Simulation summary

Formula & Space group & Case & Theory & Remark & Theoretical maximum gap around the Fermi energy [eV] & Theoretical HOMO-LUMO gap [eV] & Total magnetization of the cell [Bohr magnetons] & Maximum local spin moment [Bohr magnetons] \\
\hline
BiAsSe$_{3}$ & R3m & Ni$_\text{As}$, 1 of 7 replaced & PBE0 & doubtful: the moment doesn't fit the electron count, so bands are partly filled on this k-mesh & 1.206 & 0.000 & 1.5 & 1.480 \\